First-principles data

Within PBEsol on HSE06 geometries, Sn incorporated on the La sublattice in A-lanthanum oxide (charge 0, spin 1/2, about C3v symmetry, nucleus: La with 7 O at 2.38 to 2.76 Å, 5.33 Å from the atom with the most spin, mean of 3 alike) (remark: this charge is never the stable one; the isotropic part lacks core polarization) is found to have an isotropic part of the ¹³⁹La hyperfine tensor of 12.1 MHz and a lanthanum-139 axial hyperfine parameter b (with A∥ = a + 2b) of 0.25 MHz.
A defect pair of C incorporated on the Al sublattice and La incorporated on the Al sublattice in α-alumina (charge +2, spin 1/2, about C1 symmetry, nucleus: La with 11 O at 2.14 to 3.05 Å, part of the defect, 2.14 Å from the atom with the most spin) was studied in DD-PBE0 on HSE06 geometries (remark: the isotropic part lacks core polarization), where its isotropic part of the ¹³⁹La hyperfine tensor equals 114 MHz and its lanthanum-139 axial hyperfine parameter b (with A∥ = a + 2b) equals 65.1 MHz.
Within r²SCAN on HSE06 geometries, a defect pair of La incorporated on the Zr sublattice and La incorporated on the Zr sublattice in zircon-type ZrSiO4 (charge -1, spin 1/2, about Cs symmetry, nucleus: La with 8 O at 2.29 to 2.53 Å, part of the defect, 2.41 Å from the atom with the most spin) (remark: the isotropic part lacks core polarization) is found to have an isotropic part of the ¹³⁹La hyperfine tensor of -1.38 MHz and a lanthanum-139 axial hyperfine parameter b (with A∥ = a + 2b) of 47.2 MHz.